Computed values

## amorphous In-Ga-Zn oxide (In:Ga:Zn = 2:3:1), O vacancy (charge +1; the missing O was bonded to 2 In and 2 Ga; nearest metals Ga at 1.9 Å, In at 2.0 Å, In at 2.6 Å, Ga at 2.7 Å and Zn at 3.0 Å)
HSE results
remark: not checked against measurements; a learned potential made the glass
energy relative to the mean of the two neighbouring charge states (positive if this form is never stable): 1.67 eV

## amorphous indium gallium zinc oxide with an atomic ratio of In:Ga:Zn = 5:1:6, O vacancy (charge +1; the missing O was bonded to 2 In and 1 Ga; nearest metals Ga at 1.6 Å, In at 2.0 Å, Zn at 3.2 Å, Zn at 3.3 Å and In at 3.3 Å)
HSE results
remark: not checked against measurements; a learned potential made the glass
energy relative to the mean of the two neighbouring charge states (positive if this form is never stable): 0.26 eV

## amorphous indium zinc oxide with an atomic In:Zn ratio of 1:3, O vacancy (charge +1; the missing O was bonded to 1 In and 3 Zn; nearest metals In at 1.9 Å, Zn at 2.2 Å, Zn at 2.5 Å, Zn at 2.5 Å and In at 3.3 Å)
HSE results
remark: not checked against measurements; a learned potential made the glass; it may ionize in a larger cell
energy relative to the mean of the two neighbouring charge states (positive if this form is never stable): 1.00 eV

## amorphous InGaZnO4, O vacancy (charge +1; the missing O was bonded to 1 In and 3 Ga; nearest metals Ga at 2.0 Å, Ga at 2.3 Å, Ga at 2.4 Å, In at 2.5 Å and Ga at 3.7 Å)
HSE results
remark: not checked against measurements; a learned potential made the glass; it may ionize in a larger cell
energy relative to the mean of the two neighbouring charge states (positive if this form is never stable): 0.44 eV

## amorphous In-Ga-Zn oxide (In:Ga:Zn = 2:1:2), O vacancy holding one H (charge 0; as H on metal; the missing O was bonded to 3 In and 1 Ga; nearest metals Ga at 1.8 Å, In at 2.4 Å, In at 2.5 Å, In at 2.6 Å and Ga at 3.4 Å)
HSE results
remark: not checked against measurements; a learned potential made the glass; it may ionize in a larger cell
energy relative to the mean of the two neighbouring charge states (positive if this form is never stable): 0.71 eV

## amorphous indium gallium zinc oxide with an atomic ratio of In:Ga:Zn = 1:2:1, O vacancy (charge +1; the missing O was bonded to 2 Ga and 1 Zn; nearest metals Zn at 1.8 Å, Ga at 1.8 Å, Ga at 2.9 Å, Ga at 3.2 Å and Ga at 3.2 Å)
HSE results
remark: not checked against measurements; a learned potential made the glass
energy relative to the mean of the two neighbouring charge states (positive if this form is never stable): 0.82 eV

## amorphous Ga-Zn oxide (Ga:Zn = 1:1), O vacancy (charge +1; the missing O was bonded to 2 Ga and 2 Zn; nearest metals Zn at 1.9 Å, Ga at 2.0 Å, Ga at 2.5 Å, Zn at 2.6 Å and Zn at 3.1 Å)
HSE results
remark: not checked against measurements; a learned potential made the glass
energy relative to the mean of the two neighbouring charge states (positive if this form is never stable): 0.85 eV

## amorphous indium gallium zinc oxide with an atomic ratio of In:Ga:Zn = 1:1:2, O vacancy (charge +1; the missing O was bonded to 1 In and 2 Ga; nearest metals Ga at 1.8 Å, In at 2.3 Å, Ga at 3.0 Å, Zn at 3.1 Å and Ga at 3.4 Å)
HSE results
remark: not checked against measurements; a learned potential made the glass; it may ionize in a larger cell
energy relative to the mean of the two neighbouring charge states (positive if this form is never stable): 0.48 eV

## amorphous indium gallium oxide with an atomic In:Ga ratio of 1:5, O vacancy holding one H (charge 0; as H on metal; the missing O was bonded to 1 In and 2 Ga; nearest metals Ga at 1.8 Å, Ga at 2.0 Å, In at 2.1 Å, Ga at 3.6 Å and Ga at 3.6 Å)
HSE results
remark: not checked against measurements; a learned potential made the glass; it may ionize in a larger cell
energy relative to the mean of the two neighbouring charge states (positive if this form is never stable): 0.28 eV

## amorphous indium gallium zinc oxide with an atomic ratio of In:Ga:Zn = 2:1:1, O vacancy (charge +1; the missing O was bonded to 2 In and 1 Ga; nearest metals In at 2.0 Å, In at 2.1 Å, Ga at 2.8 Å, Zn at 3.7 Å and Ga at 3.8 Å)
HSE results
remark: not checked against measurements; a learned potential made the glass
energy relative to the mean of the two neighbouring charge states (positive if this form is never stable): 0.48 eV

## amorphous gallium zinc oxide with an atomic Ga:Zn ratio of 1:2, O vacancy (charge +1; the missing O was bonded to 1 Ga and 3 Zn; nearest metals Ga at 1.6 Å, Zn at 2.0 Å, Zn at 2.2 Å, Zn at 2.3 Å and Zn at 3.2 Å)
HSE results
remark: not checked against measurements; a learned potential made the glass
energy relative to the mean of the two neighbouring charge states (positive if this form is never stable): 0.54 eV

## amorphous Ga-Zn oxide (Ga:Zn = 1:5), O vacancy (charge +1; the missing O was bonded to 1 Ga and 2 Zn; nearest metals Ga at 1.8 Å, Zn at 1.8 Å, Zn at 1.8 Å, Zn at 3.1 Å and Zn at 3.4 Å)
HSE results
remark: not checked against measurements; a learned potential made the glass
energy relative to the mean of the two neighbouring charge states (positive if this form is never stable): 0.90 eV